First-principles data

Formula, Symmetry, System, Theory, Remark, Result
NbMo7, P4/mmm, "Ta substituting for Nb, 1 in 4", r2SCAN meta-GGA, -, DOS within ~0.4 eV of EF 0.500 states/eV per atom
ordered In0.6Ga0.4Te0.6Se0.4, "I4/mmm, tetragonal", -, r2SCAN meta-GGA, -, DOS within ~0.2 eV of EF 0.402 states/eV per atom
Ag5Br2F3, "C2/m, monoclinic", -, HSE06 hybrid DFT, -, computed widest gap in the density of states around EF 1.460 eV; computed E_LUMO − E_HOMO 1.460 eV
FePdSb4(001), "P21/c, monoclinic", 12.8 Å film, TASK, -, DOS within ~0.2 eV of EF 0.440 states/eV per atom
E-phase NiSiTi, -, -, OFR2, doubtful: it includes the strain energy of another functional's geometry, heat of formation -0.85 eV per atom
CaF6Ti, "R-3, rhombohedral", "V_Ca (q = 0), 32-atom cell", DFT (PBEsol), -, computed widest gap in the density of states around EF 4.589 eV; computed E_LUMO − E_HOMO 0.000 eV
Ba2NH, R3m, "neutral Ba vacancy (site 1 of 2), 28-atom cell", r2SCAN meta-GGA, -, net spin magnetisation per cell 2 Bohr magnetons; maximum spin magnetic moment on a single atom 0.433 Bohr magnetons
AgAlAu4Mg2(11-20), "R-3m, rhombohedral", 4.5 Å film, r2SCAN meta-GGA, -, work function φ 4.32 eV
Cu3MgZn2(10-10), "P63/mmc, hexagonal", 7.2 Å film, r2SCAN meta-GGA, -, surface energy 1.53 J/m²
ordered In0.2Ga0.2Al0.6P, "P1, triclinic", "V_Ga (q = 0), 40-atom cell, from the pure elements", PET-OMat-S (machine-learned potential), -, energy of formation 4.50 eV
AlIn2Mg9, "P4/mmm, tetragonal", "V_Mg (q = 0) (site 1 of 4), 48-atom cell", r2SCAN meta-GGA, -, average outward relaxation of the first-neighbor shell around the defect -0.051 angstrom; maximum host-atom displacement 0.136 angstrom
Ba2MgS2I2, I4/mmm, "(100) surface, 12.4 Å film", HISS, -, computed direct band gap 3.676 eV